With WC, we obtain for the (110) facet of cubic intermetallic Mg2AuCd (space group Fm-3m) (d_slab = 4.7 Å) (remark: doubtful: it includes the strain energy of another functional's geometry) a surface energy γ of 0.75 J/m^2. With PBE0+D3(BJ), we obtain for the (111) facet of cuprite cuprous oxide (d_slab = 12.2 Å) a calculated bandgap of 2.58 eV. Experiment gives bulk Cu2O (cuprite, Pn-3m) a band gap of 2.17 eV. Calculations on a two-dimensional structure of rhombohedral Pt3Se5S (space group R3) (2-layer-thick film) with DFT-LDA (remark: doubtful) yield an electron affinity (EA) of 5.04 eV. Calculations on the (010) facet of orthorhombic tantalum pentoxide (space group Cmmm) (d_slab = 6.4 Å) with MACE-MPA-0 (machine-learned potential) yield a surface energy γ of 0.70 J/m^2. Calculations on the (111) facet of cubic intermetallic Ag3Pt (space group Pm-3m) (d_slab = 9.3 Å) with DFT (PBE) (remark: doubtful) yield an electronic DOS in a window of about ±0.2 eV centered on the Fermi energy of 0.375 states/eV per atom. Calculations on the (10-10) surface of MgS (space group P63mc) (6.9 Å film) with SevenNet-0 (machine-learned potential) yield a surface energy γ of 0.59 J/m^2. Calculations on SnPbGe2Se4 (space group Pm) with HSE06@PBE yield a calculated bandgap of 1.17 eV. Calculations on tetragonal intermetallic AgCu2AuSn2 (space group I4mm) with PBE+D3 yield an electronic DOS in a window of about ±0.2 eV centered on the Fermi energy of 0.337 states/eV per atom. Calculations on the Al_Ge defect (next to 3 Pd and 6 Ti) in trigonal TiPdGe (titanium palladium germanide) (space group P31m) (1 in every 9 substituted) with DFT (PBE) yield an electronic DOS in a window of about ±0.4 eV centered on the Fermi energy of 0.702 states/eV per atom. Calculations on the (001) facet of ST12 germanium (H-passivated thin film, t = 5.4 Å) with HSE06 hybrid DFT yield a calculated bandgap of 2.45 eV. Calculations on monoclinic ZnHgSeTe (space group Cm) with Stillinger-Weber (force field) yield a volume of 27.6 Å^3/atom. Calculations on a two-dimensional structure of 1T-platinum diselenide (space group P-3m1) (2-layer-thick film) with PBE+D3(BJ) yield a cleavage energy E_cl of 0.70 J/m^2.